{"formula": "amorphous In-Ga-O with In:Ga = 1:5", "case": "Ga atom (bonded to 5 O; 3.92 Å from the defect) at an O vacancy (charge 0; the missing O was bonded to 1 In and 2 Ga; nearest metals In at 1.4 Å, Ga at 1.5 Å, Ga at 2.5 Å, In at 3.4 Å and Ga at 3.6 Å)", "xc": "LAK on r2SCAN geometries", "remark": "such values missed their lab check; a learned potential made the glass", "C_Q(⁷¹Ga) [MHz]": 13.7}
{"formula": "In-Ga-Zn oxide (amorphous, 3:1:1 metal atomic ratio)", "case": "Ga atom (bonded to 4 O; to 5 O without the defect; 3.89 Å from the defect) at an O vacancy with one H 2.7 Å away (charge -1; as H on metal; the missing O was bonded to 2 In and 1 Ga; the metals nearest to the vacant site are In at 1.5 Å, Ga at 1.7 Å, In at 2.9 Å, Zn at 3.2 Å and In at 3.3 Å)", "xc": "DFT (r2SCAN)", "remark": "such values missed their lab check; a learned potential made the glass; metals trap two of the electrons, and in HSE06 such forms are almost never as stable as charge +1; includes a lasting rearrangement of the glass", "C_Q(⁷¹Ga) [MHz]": -27.6, "electric-field-gradient (EFG) asymmetry η": 0.45}
{"formula": "In-Ga-Zn oxide (amorphous, 2:1:1 metal atomic ratio)", "case": "Ga atom (bonded to 4 O; 2.10 Å from the defect) at an O vacancy (charge +2; the missing O was bonded to 1 In, 2 Ga and 1 Zn; nearest metals Ga at 2.1 Å, Ga at 2.3 Å, In at 2.7 Å, Ga at 3.0 Å and Zn at 3.0 Å)", "xc": "HSE06 on r2SCAN geometries", "remark": "such values missed their lab check; a learned potential made the glass; includes a lasting rearrangement of the glass", "C_Q(⁷¹Ga) [MHz]": 16.6}
{"formula": "amorphous In-Ga-O with In:Ga = 2:1", "case": "Ga atom (bonded to 5 O; 3.90 Å from the defect) at an O vacancy (charge 0; the missing O was bonded to 3 In; nearest metals In at 1.7 Å, In at 2.0 Å, In at 2.2 Å, In at 3.2 Å and In at 3.3 Å)", "xc": "LAK on r2SCAN geometries", "remark": "such values missed their lab check; a learned potential made the glass", "C_Q(⁷¹Ga) [MHz]": -8.1}
{"formula": "amorphous Ga2O3", "case": "Ga atom (with a share of the trapped electrons; neighbours O at 1.81, 1.85 and 2.02 Å; nearest metal Ga at 2.40 Å; 1.7 Å from the defect) at an O vacancy with one H 2.3 Å away (charge -1; as H on metal; the missing O was bonded to 3 Ga; the metals nearest to the vacant site are Ga at 1.0 Å, Ga at 1.7 Å, Ga at 3.0 Å, Ga at 3.5 Å and Ga at 3.6 Å)", "xc": "LAK on r2SCAN geometries", "remark": "such values missed their lab check; a learned potential made the glass; metals trap two of the electrons; includes a lasting rearrangement of the glass", "C_Q(⁷¹Ga) [MHz]": 41.2, "electric-field-gradient (EFG) asymmetry η": 0.28}
{"formula": "low-density a-InGaZnO₄ (ρ = 5.53 g/cm³)", "case": "Ga atom (bonded to 4 O; 2.80 Å from the defect) at interstitial H (charge +1; as a hydroxyl; nearest metals Zn at 2.4 Å, Ga at 2.7 Å, Zn at 2.8 Å, Ga at 2.8 Å and Zn at 2.9 Å)", "xc": "LAK on r2SCAN geometries", "remark": "such values missed their lab check; a learned potential made the glass; the sign means little, as η is near 1", "C_Q(⁷¹Ga) [MHz]": 15.3}
{"formula": "amorphous Ga-Zn-O with Ga:Zn = 1:1", "case": "Ga atom (bonded to 4 O; 3.65 Å from the defect) at an O vacancy holding one H (charge +1; as H on metal; the missing O was bonded to 2 Ga and 1 Zn; nearest metals Ga at 1.8 Å, Zn at 2.0 Å, Ga at 3.1 Å, Ga at 3.5 Å and Zn at 3.6 Å)", "xc": "LAK on r2SCAN geometries", "remark": "such values missed their lab check; a learned potential made the glass", "C_Q(⁷¹Ga) [MHz]": -9.2}
{"formula": "amorphous In-Ga-Zn oxide (In:Ga:Zn = 2:3:1)", "case": "Ga atom (bonded to 4 O; 3.35 Å from the defect) at interstitial H (charge -1; as a hydroxyl; nearest metals Zn at 2.4 Å, Zn at 2.5 Å, In at 2.6 Å, Ga at 2.9 Å and Ga at 3.3 Å)", "xc": "LAK on r2SCAN geometries", "remark": "such values missed their lab check; a learned potential made the glass; metals trap two of the electrons, and in HSE06 such forms are almost never as stable as charge +1; includes a lasting rearrangement of the glass", "C_Q(⁷¹Ga) [MHz]": 8.5}